Calculated properties

- WPt2S2Se4 (P3m1): LDA (remark: doubtful: it relaxed to a cell whose proportions differ from the given one's by over 8%) mean atomic volume 19 Å3/atom
- Ca1 N1 Rh1 (P4/mmm): r2SCAN+D3(BJ)-ATM+SOC calculated VBM–CBM gap 0.0 eV
- Al5 As4 In2 P3 (R3m), -1.5% uniaxial strain along [0001]: MACE-MPA-0+D3(BJ) (machine-learned potential) total energy per atom referenced to zero strain 2.009 meV per atom, tension-positive uniaxial stress -1.843 GPa
- ordered CuIn0.5Ga0.5Se2 (I-4): r2SCAN+SOC calculated lowest direct band-gap energy E_dir 0.277 eV
- Pb2 S2 Se1 Sn1 (P3m1): HSE (remark: doubtful) effective mass of electrons 0.14 m0
- HgTl2PbCl4 (C2/m), -3% biaxial strain in the (100) plane, other dimensions held: r²SCAN frequency of the lowest Γ-point optical mode (negative values denote imaginary frequencies) 23.84 cm^-1, mean electronic dielectric constant ε_∞ 5.022, direction-averaged n(0) 2.241
- HfTiMn4 (F-43m): GGA-PBEsol (remark: without LO-TO splitting) maximum zone-center phonon frequency (no LO-TO splitting) 367 cm^-1
- MgHg3Te4 (P-43m): evGW0@r2SCAN calculated lowest direct band-gap energy E_dir 0.696 eV
- AuGaTe2 (I-42d): HSE calculated lowest direct band-gap energy E_dir 0.266 eV
- Al4 In3 P7 (R3m), +3.6% uniaxial strain along [1-100]: r²SCAN mean atomic volume 23 Å3/atom
- orthorhombic bismuth metasilicate (Cmc21), +3.6% shear strain between [001] and [010]: r2SCAN-L calculated lowest direct band-gap energy E_dir 3.007 eV
- sodium fluorotitanate (Na2TiF6) (P-62m): BLYP heat of formation -3.1 eV atom⁻¹